Simulation summary

We ran r2SCAN meta-GGA on Ba2BiScO6 (space group Fm-3m) and found that its r2SCAN-calculated ε_inf is 4.62.
When SrNi2F6 (space group P-31m) is calculated with r2SCAN+rVV10, the site magnetic moment (max.) is 1.72 μB, the spontaneous magnetization is 0.38 T and the energy advantage of parallel spin alignment over the best alternative arrangement is 0.0 meV per magnetic atom.
We ran HSE06+D3 on NaAuCl2 (space group C2/m) and found that its calculated min. direct gap is 4.88 eV and its ρ is 4.87 g/cc.
When SrZn2As2 (space group P-3m1) is calculated with the RPA on formation and cohesion (on PBEsol's orbitals) (remark: from grey As), the ACFDT-RPA formation energy is -0.77 eV per atom.